Calculated properties

Within rev-vdW-DF2//r2SCAN+rVV10, the reaction Si(nPr)(OMe)3 → Si(nPr)(OMe)2* + OMe* (Si(nPr)(OMe)3 = trimethoxy(propyl)silane) on wurtzite CoO(0001) with 5.7 bridging OH per nm² (a model of native cobalt oxide) (1.40 nm² supercell) (remark: not checked against measurements; this method nearly closes the oxide's gap) is found to have an adsorbed-product state energy with respect to the isolated reactants (with annealing of the surface) of -1.78 eV.
Within r2SCAN+rVV10, the reaction C5H4N* + H2O → pyridine + OH* at a full inhibitor layer of pyridine (bound by pyridine → C5H4N* + H*; 3.8 per nm²) on pristine C54-TiSi₂(001) (1.57 nm² supercell) (remark: this method missed its lab check on layers' densities and losses; other bonds change too; the slab has a lower form) is found to have a reaction energy before product desorption, relative to the separated reactants of -1.58 eV, a reaction energy from the separated reactants to the separated products of -0.09 eV and a ΔE_des (gaseous product) of 1.49 eV.
Within rev-vdW-DF2//r2SCAN+rVV10, the reaction [C6H6N]* + MoO2Cl2 → Cl* + [C6H6N]MoO2Cl at a full inhibitor layer of aniline (bound by aniline → C6H6N* + ½ H2; 3.5 per nm²) on W(110)-(2×1)-O (0.5 ML, threefold hollow sites) (1.70 nm² supercell) (remark: not checked against measurements) is found to have a reaction energy before product desorption, relative to the separated reactants of 0.22 eV and a reaction energy from the separated reactants to the separated products of 0.64 eV.
Within optB88-vdW//r2SCAN+rVV10, the reaction HfCp(NMe2)3 → Hf(C5H5)(NMe2)2* + NMe2* (HfCp(NMe2)3 = (cyclopentadienyl)tris(dimethylamido)hafnium) on Mo(110)-(2×1)-O (0.5 ML, threefold hollow sites) (1.12 nm² supercell) (remark: not checked against measurements) is found to have an adsorbed-product state energy with respect to the isolated reactants (with annealing of the surface) of -2.47 eV.
Within rev-vdW-DF2//r2SCAN+rVV10, the reaction MoCl5 → MoCl4* + Cl* (opening one of the surface's Si-O bonds) on OCH₃-functionalized α-cristobalite SiO₂(101) (4.9 groups nm⁻²) (1.63 nm² supercell) (remark: not checked against measurements) is found to have a reaction energy before product desorption, relative to the separated reactants of 1.24 eV.
Within r2SCAN+rVV10, the reaction [C6H6N]* + Hf(MeCp)2Me2 → Me* + [C6H6N]Hf(MeCp)2Me (Hf(MeCp)2Me2 = dimethylbis(methylcyclopentadienyl)hafnium) at a full inhibitor layer of aniline (bound by aniline → C6H6N* + ½ H2; 5.4 per nm²) on bare Cu(111) surface (1.48 nm² supercell) (remark: not checked against measurements; a surface atom is drawn up, over an unknown barrier) is found to have a reaction energy before product desorption, relative to the separated reactants of 1.16 eV.
Within RPBE//r2SCAN+rVV10, the reaction N-H* + HfCp(NMe2)3 → N-Hf(C5H5)(NMe2)2* + HNMe2 (HfCp(NMe2)3 = (cyclopentadienyl)tris(dimethylamido)hafnium) on TiN(111), with a full layer of NH in the places of the next N (0.93 nm² cell) (remark: not checked against measurements; the gaseous product is hardly bound there) is found to have a reaction energy before product desorption, relative to the separated reactants of 3.22 eV.
The reaction O-H* + MoCl5 → O-MoCl4* + HCl at a full inhibitor layer of (dimethylamino)trimethylsilane (bound by SiMe3(NMe2) + H* → SiC3H9* + C2H7N; 3.4 per nm²), less one molecule per cell, on Si(100)-(2×1), with one OH and one H on each dimer, and every OH on the same side of the row (1.18 nm² cell) was studied in HSE06-D3(BJ)//r2SCAN+rVV10 (remark: not checked against measurements), where its reaction energy before product desorption, relative to the separated reactants equals -1.11 eV and its reaction energy from the separated reactants to the separated products equals -0.82 eV.
Within optB88-vdW//r2SCAN+rVV10, the reaction Hf(NMe2)4 → HfC8H24N4(H)* (in which the surface's O-H bond parts, with what it took from the surface in brackets; Hf(NMe2)4 = tetrakis(dimethylamido)hafnium) at a full inhibitor layer of pinacolborane (bound by HBpin + H* → BC6H12O2* + H2; 3.3 per nm²), less one molecule per cell, on amorphous HfO₂ with 6.7×10¹⁴ OH/cm² (1.19 nm² supercell) (remark: not checked against measurements; one patch of a glass that a learned potential made) is found to have a reaction energy before product desorption, relative to the separated reactants of -0.81 eV.
Within r2SCAN+rVV10, the reaction O-H* + MoO2Cl2 → O-MoO2Cl* + HCl at a full inhibitor layer of pyridine (bound by pyridine → C5H4N* + H*; 2.0 per nm²), less one molecule per cell, on amorphous MoO3 with 4.1 OH per nm² (a model of molybdenum's native oxide) (1.46 nm² cell) (remark: not checked against measurements; a structure isn't fully relaxed; one patch of a glass that a learned potential made) is found to have a reaction energy before product desorption, relative to the separated reactants of -1.14 eV.
The reaction O-H* + Hf(NMe2)4 → O-Hf(NMe2)3* + HNMe2 (Hf(NMe2)4 = tetrakis(dimethylamido)hafnium) at a full inhibitor layer of acetylacetone (enol) (bound by Hacac + OH* → C5H7O2* + H2O; 2.5 per nm²), less one molecule per cell, on disordered RuO2 layer on Ru(0001), with 3.8 OH per nm² (a model of ruthenium's native oxide) (1.57 nm² cell) was studied in r2SCAN+rVV10 (remark: not checked against measurements; one patch of a glass that a learned potential made; other bonds change too), where its reaction energy before product desorption, relative to the separated reactants equals -2.91 eV and its reaction energy from the separated reactants to the separated products equals -3.25 eV.
The reaction N-H* + Hf(NMe2)4 → N-Hf(NMe2)3* + HNMe2 (Hf(NMe2)4 = tetrakis(dimethylamido)hafnium) at a full inhibitor layer of (3-aminopropyl)triethoxysilane (bound by APTES → SiC9H22NO3* + H*; 1.7 per nm²) on a-Si₃N₄ surface bearing 4.3 NH₂ groups and 4.3 NH groups per nm² (1.16 nm² supercell) was studied in r2SCAN+rVV10 (remark: not checked against measurements; its edge-sharing tetrahedra may be unusually reactive; one patch of a glass that a learned potential made; the reference layer relaxed to a lower form; the slab has a lower form), where its reaction energy before product desorption, relative to the separated reactants equals -1.23 eV.
Within optB88-vdW//r2SCAN+rVV10, the reaction Ru(tmm)(CO)3 → Ru(tmm)(CO)2* + CO* (Ru(tmm)(CO)3 = tricarbonyl(trimethylenemethane)ruthenium) at a full inhibitor layer of 1-hexene (bound by BuCHCH2 → C6H11* + ½ H2; 4.4 per nm²) on bare Ru(0001) surface (1.57 nm² supercell) (remark: not checked against measurements; the inhibitors move aside, over an unknown barrier) is found to have a reaction energy before product desorption, relative to the separated reactants of 0.02 eV.
The reaction RuCpEt(CO)2 → C9H9O2Ru* + H* (by C-H scission, with the H going to the surface's N; RuCpEt(CO)2 = dicarbonyl(cyclopentadienyl)(ethyl)ruthenium) on clean c-TaN(100), distorted (1.54 nm² supercell) was studied in RPBE//r2SCAN+rVV10 (remark: not checked against measurements; a structure isn't fully relaxed; its electronic state is in doubt; the ideal slab's distortion is peculiar to this cell), where its adsorbed-product state energy with respect to the isolated reactants (with annealing of the surface) equals 0.36 eV.